First-principles data

compound & system & functional & remark & core-level Ta 4f7/2 binding energy (from the Fermi level, calibrated to one measured line) [eV] & core-level Ta 4f7/2 binding-energy shift (relative to the substrate's own line) [eV] & initial-state part of the Ta 4f7/2 shift (relative to the substrate's own line) [eV] & final-state (screening) part of the Ta 4f7/2 shift (relative to the substrate's own line) [eV] \\
\hline
clean Ta(110) & surface Ta atom (bonded to H and 10 Ta; level with the adsorbate-free surface's top heavy atom; one of 2 alike) beside reacted SiHMe3 (split into C3H9Si (on Ta) and H (on Ta)), 0.81 nm⁻² coverage & r2SCAN ΔSCF on r2SCAN+rVV10 geometries & its lab check passed, but had no case like this; other products may be lower & 21.94 & 0.38 & 0.47 & -0.09 \\